Computed values

Al<sub>3</sub>MoTi<sub>4</sub> (space group P4/mmm, tetragonal), neutral Al-on-Mo antisite (Al<sub>Mo</sub>), 32 atoms per supercell, pure elements as reference by r2SCAN+D3(BJ)-ATM => formation energy 0.2 eV
V2CdBr6, neutral Br vacancy (next to 3 V) in a sheet, 27-atom cell, from the pure elements by LDA (remark: not the ground state; doubtful: it includes the strain energy of another functional's geometry) => formation energy 4.1 eV
Y3Au2Ag3 (space group P31m), neutral H interstitial, 24-atom cell, from the pure elements by r2SCAN => formation energy -0.3 eV
Ag3VSe4 (space group P-43m), neutral Se interstitial, 32-atom cell, from the pure elements by PBEsol => formation energy 1.2 eV
MgZn4Se5 (space group I-4), neutral Se vacancy (next to 1 Mg and 3 Zn), 30-atom cell, from the pure elements by PBEsol => formation energy 3.5 eV
AlGa<sub>3</sub>Pd<sub>4</sub>Sr<sub>2</sub> (space group P-4m2, tetragonal), neutral Pd-on-Ga antisite (Pd<sub>Ga</sub>) (4-fold site), 40 atoms per supercell, pure elements as reference by PET-MAD-S 1.6 (machine-learned potential) => formation energy 0.5 eV
Al<sub>3</sub>AsSb<sub>2</sub> (space group I-4m2, tetragonal), neutral missing As atom (v<sub>As</sub>), 54 atoms per supercell, pure elements as reference by MACE-MPA-0 (machine-learned potential) => formation energy 3.3 eV
ScAuO3 (space group Cmmm), neutral Li interstitial, 30-atom cell, from the pure elements by r2SCAN => formation energy -2.1 eV